1. potassium phosphide (KP5) (Imm2, #44): r2SCAN meta-GGA total magnetic moment per atom 0.0 μ_B/atom
2. Li2Ti3Ag5 intermetallic (P4/nmm, #129): DFT (PBEsol) total magnetic moment per atom 0.0 μ_B/atom
3. zirconium vanadium carbide (ZrV2C2) (P2_12_12, #18): DFT (PBE) total magnetic moment per atom 0.0 μ_B/atom
4. sodium molybdenum fluoride (Na2MoF6) (C2/m, #12): r2SCAN+U (remark: the magnetic order is undecided) total magnetic moment per atom 0.2 μ_B/atom
5. sodium telluride (NaTe) (Im-3m, #229): DFT (PBE) total magnetic moment per atom 0.0 μ_B/atom
6. CuPt-ordered GaAs0.5P0.5: r2SCAN+rVV10 total magnetic moment per atom 0.0 μ_B/atom
7. CaAu4Zn2 (I4/mmm): r2SCAN meta-GGA total magnetic moment per atom 0.0 μ_B/atom
8. PoOS (P4/nmm, #129): r2SCAN meta-GGA total magnetic moment per atom 0.0 μ_B/atom
9. NpFe4Al8 (I4/mmm): r2SCAN meta-GGA total magnetic moment per atom 0.3 μ_B/atom
10. L11 CuNi (R-3m, #166): r2SCAN meta-GGA (remark: the magnetic order is undecided) total magnetic moment per atom 0.0 μ_B/atom
11. 1T-ZrTe2 (P-3m1, #164): DFT (PBE) total magnetic moment per atom 0.0 μ_B/atom
12. VRb2OCl4 (P4mm, #99): r2SCAN+U (remark: the magnetic order is undecided) total magnetic moment per atom 0.1 μ_B/atom
13. lithium thorium manganese germanide (Li2ThMn4Ge4) (I4/mmm, #139): r2SCAN meta-GGA total magnetic moment per atom 0.0 μ_B/atom
14. thallium tantalum oxide (Tl3TaO4) (P6_3, #173): HSE06 hybrid DFT total magnetic moment per atom 0.0 μ_B/atom
15. KBOS (Ima2, #46): r2SCAN+rVV10 total magnetic moment per atom 0.0 μ_B/atom
16. lithium iron oxide (Li2Fe2O5) (C2/m, #12): r2SCAN+U total magnetic moment per atom 0.0 μ_B/atom
17. sodium nickel palladium oxide (NaNiPd2O4) (P4_2/mmc, #131): r2SCAN meta-GGA total magnetic moment per atom 0.1 μ_B/atom
18. YSF (P6_3mc, #186): r2SCAN meta-GGA total magnetic moment per atom 0.0 μ_B/atom
19. FeBa2O3Br (P4/nmm, #129): r2SCAN+U+rVV10 total magnetic moment per atom 0.0 μ_B/atom
20. titanium platinum boride (Ti6Pt2B) (P-62m, #189): DFT (PBE) total magnetic moment per atom 0.0 μ_B/atom
21. EuPtAl intermetallic (Pnma, #62): r2SCAN meta-GGA total magnetic moment per atom 2.3 μ_B/atom
22. Cs3AgCl4 (I-43m): r2SCAN meta-GGA total magnetic moment per atom 0.0 μ_B/atom
23. KNaCaSn (P4/nmm): r2SCAN meta-GGA total magnetic moment per atom 0.0 μ_B/atom
24. Ca2Ir2Al intermetallic (C2/c, #15): r2SCAN meta-GGA total magnetic moment per atom 0.0 μ_B/atom